Computed values

amorphous indium zinc oxide with an atomic In:Zn ratio of 2:1, H atom (of a hydroxyl; nearest O at 0.975 and 2.27 Å; its O has In at 2.21 Å (which has 5 O), In at 2.25 Å (6 O), In at 2.45 Å (6 O)) at interstitial H (charge +1; as a hydroxyl; nearest metals In at 2.6 Å, In at 2.6 Å, In at 2.6 Å, In at 2.7 Å and Zn at 2.8 Å) / r2SCAN (remark: such values missed their lab check, which had only other elements; a learned potential made the glass; includes a lasting rearrangement of the glass) / ²H quadrupole coupling C_Q (eQV_zz/h): 0.270 MHz / quadrupolar asymmetry: 0.03
amorphous In-Ga-Zn-O (In:Ga:Zn = 2:1:1), H atom (of a hydroxyl; nearest O at 0.983 and 1.87 Å; its O has Ga at 1.87 Å (which has 4 O), In at 2.17 Å (6 O)) at interstitial H (charge +1; as a hydroxyl; nearest metals Ga at 2.3 Å, In at 2.6 Å, In at 2.8 Å, Ga at 3.1 Å and In at 3.2 Å) / r2SCAN (remark: such values missed their lab check, which had only other elements; a learned potential made the glass; includes a lasting rearrangement of the glass) / ²H quadrupole coupling C_Q (eQV_zz/h): 0.242 MHz / quadrupolar asymmetry: 0.09
amorphous In-Ga-Zn-O (In:Ga:Zn = 3:2:1), H atom (neighbours Ga at 1.69 Å (which has 4 O), In at 1.91 Å (5 O); nearest O at 2.51 and 2.60 Å) at an O vacancy with one H 6.8 Å away (charge +1; as H on metal; the missing O was bonded to 2 In, 1 Ga and 1 Zn; the metals nearest to the vacant site are Zn at 1.9 Å, In at 1.9 Å, Ga at 2.3 Å, In at 2.5 Å and In at 3.4 Å) / r2SCAN (remark: such values missed their lab check, which had only other elements; a learned potential made the glass; includes a lasting rearrangement of the glass) / ²H quadrupole coupling C_Q (eQV_zz/h): 0.068 MHz / quadrupolar asymmetry: 0.15
amorphous In-Ga-Zn-O (In:Ga:Zn = 4:1:1), H atom (of a hydroxyl; nearest O at 1.025 and 1.43 Å; its O has In at 2.04 Å (which has 6 O), In at 2.10 Å (6 O)) at interstitial H (charge -1; as a hydroxyl; nearest metals Zn at 2.5 Å, In at 2.5 Å, In at 2.7 Å, In at 2.8 Å and In at 3.0 Å) / r2SCAN (remark: such values missed their lab check, which had only other elements; a learned potential made the glass; metals trap two of the electrons, and in HSE06 such forms are almost never as stable as charge +1; includes a lasting rearrangement of the glass) / ²H quadrupole coupling C_Q (eQV_zz/h): 0.140 MHz / quadrupolar asymmetry: 0.08
amorphous indium zinc oxide with an atomic In:Zn ratio of 5:1, H atom (neighbours In at 1.77 Å (which has 5 O), In at 1.89 Å (5 O); nearest O at 2.64 and 2.66 Å) at interstitial H (charge -1; as H on metal; nearest metals In at 1.8 Å, In at 1.9 Å, In at 3.0 Å, In at 3.5 Å and Zn at 3.6 Å) / HSE06 on r2SCAN geometries (remark: such values missed their lab check, which had only other elements; a learned potential made the glass; usually not the lowest form at this charge) / ²H quadrupole coupling C_Q (eQV_zz/h): 0.088 MHz / quadrupolar asymmetry: 0.10
amorphous In-Zn oxide (In:Zn = 1:3), H atom (of a hydroxyl; nearest O at 0.969 and 2.70 Å; its O has Zn at 1.97 Å (which has 4 O), Zn at 2.07 Å (4 O), In at 2.27 Å (5 O)) at interstitial H (charge +1; as a hydroxyl; nearest metals Zn at 2.4 Å, Zn at 2.5 Å, Zn at 2.7 Å, In at 2.8 Å and Zn at 3.0 Å) / LAK on r2SCAN geometries (remark: such values missed their lab check, which had only other elements; a learned potential made the glass) / ²H quadrupole coupling C_Q (eQV_zz/h): 0.297 MHz / quadrupolar asymmetry: 0.03
amorphous Ga-Zn oxide (Ga:Zn = 5:1), H atom (neighbours Ga at 1.55 Å (which has 3 O); nearest O at 2.56 and 2.57 Å) at interstitial H (charge -1; as H on metal; nearest metals Ga at 1.5 Å, Ga at 2.5 Å, Ga at 2.8 Å, Ga at 2.9 Å and Ga at 2.9 Å) / HSE06 on r2SCAN geometries (remark: such values missed their lab check, which had only other elements; a learned potential made the glass; usually not the lowest form at this charge; includes a lasting rearrangement of the glass) / ²H quadrupole coupling C_Q (eQV_zz/h): 0.084 MHz / quadrupolar asymmetry: 0.05
amorphous indium gallium oxide with an atomic In:Ga ratio of 1:5, H atom (neighbours Ga at 1.62 Å (which has 3 O), Ga at 1.86 Å (3 O); nearest O at 2.53 and 2.63 Å) at an O vacancy holding two H (charge +2; as one H on metal and a hydroxyl; the missing O was bonded to 1 In and 2 Ga; nearest metals Ga at 1.8 Å, Ga at 1.9 Å, In at 2.5 Å, Ga at 3.2 Å and Ga at 3.6 Å) / LAK on r2SCAN geometries (remark: such values missed their lab check, which had only other elements; a learned potential made the glass) / ²H quadrupole coupling C_Q (eQV_zz/h): 0.078 MHz / quadrupolar asymmetry: 0.25
amorphous In-Ga-Zn-O (In:Ga:Zn = 2:1:2), H atom (neighbours Ga at 1.56 Å (which has 4 O), Ga at 1.86 Å (4 O); nearest O at 2.24 and 2.51 Å) at an O vacancy with one H 2.9 Å away (charge -1; as H on metal; the missing O was bonded to 2 Ga and 1 Zn; the metals nearest to the vacant site are In at 2.1 Å, In at 2.1 Å, Zn at 2.2 Å, Zn at 3.3 Å and Ga at 3.4 Å) / LAK on r2SCAN geometries (remark: such values missed their lab check, which had only other elements; a learned potential made the glass; it may ionize in a larger cell; metals trap two of the electrons, and in HSE06 such forms are almost never as stable as charge +1; includes a lasting rearrangement of the glass) / ²H quadrupole coupling C_Q (eQV_zz/h): 0.087 MHz / quadrupolar asymmetry: 0.24
amorphous Ga2O3, H atom (of a hydroxyl; nearest O at 0.969 and 2.55 Å; its O has Ga at 1.87 Å (which has 4 O), Ga at 2.22 Å (5 O)) at interstitial H (charge +1; as a hydroxyl; nearest metals Ga at 2.4 Å, Ga at 2.7 Å, Ga at 3.1 Å, Ga at 3.3 Å and Ga at 3.3 Å) / LAK on r2SCAN geometries (remark: such values missed their lab check, which had only other elements; a learned potential made the glass) / ²H quadrupole coupling C_Q (eQV_zz/h): 0.294 MHz / quadrupolar asymmetry: 0.07
amorphous In-Ga-Zn-O (In:Ga:Zn = 1:3:6), H atom (neighbours Ga at 1.54 Å (which has 3 O), Zn at 2.20 Å (4 O); nearest O at 2.43 and 2.56 Å) at an O vacancy holding one H (charge -1; as H on metal; the missing O was bonded to 2 Ga and 1 Zn; nearest metals Ga at 1.7 Å, Zn at 1.9 Å, Ga at 2.5 Å, Zn at 3.2 Å and Ga at 3.3 Å) / r2SCAN (remark: such values missed their lab check, which had only other elements; a learned potential made the glass; it may ionize in a larger cell; metals trap two of the electrons, and in HSE06 such forms are almost never as stable as charge +1) / ²H quadrupole coupling C_Q (eQV_zz/h): 0.081 MHz / quadrupolar asymmetry: 0.08
amorphous In-Ga-Zn-O (In:Ga:Zn = 2:1:3), H atom (neighbours Ga at 1.82 Å (which has 4 O), In at 1.88 Å (5 O); nearest O at 2.37 and 2.42 Å; H at 1.58 Å) at an O vacancy with two H 3.6 and 3.9 Å away (charge +2; as one H on metal and a hydroxyl; the missing O was bonded to 1 In and 3 Zn; the metals nearest to the vacant site are Zn at 1.7 Å, Zn at 2.2 Å, Zn at 2.2 Å, In at 2.5 Å and Zn at 3.0 Å) / r2SCAN (remark: such values missed their lab check, which had only other elements; a learned potential made the glass) / ²H quadrupole coupling C_Q (eQV_zz/h): 0.065 MHz / quadrupolar asymmetry: 0.28